Computed values

near-interfacial V_O defect with one H atom added, a-HfO2 on a-SiO2, model #2, in the amorphous HfO2, 0.3 Å away from interface 1; TASK (remark: one site in one model; shallow levels aren't counted; the passivant doesn't stay bonded at the defect); stable charge state at the VBM of amorphous HfO2: 3 e; q(EF = E_CBM), a-HfO2: -1 e
a-HfO2/a-Al2O3 interface with a nearby oxygen vacancy, distance to interface 1 = 4.1 Å, in a-HfO2, Hf coordination number 3; HISS (remark: one site in one model; shallow levels aren't counted; a lower structure may be missing); stable charge state at the VBM of amorphous HfO2: 2 e; q(EF = E_CBM), a-HfO2: -2 e